{"compound": "m-HfO2", "system": "oxygen-site arsenic, O site type: 3 × Hf at mean 2.08 Å, spin polarization 0 μB at q = +1 and 1 μB at q = 0", "method": "r²SCAN", "remark": "it has rearranged away from the named sites; a lower electronic state was found; one charge is never the lowest (negative U); the host also self-traps holes; such values missed their lab check", "emission linewidth at 0 K for hole capture by the 0 charge state [eV]": 0.44}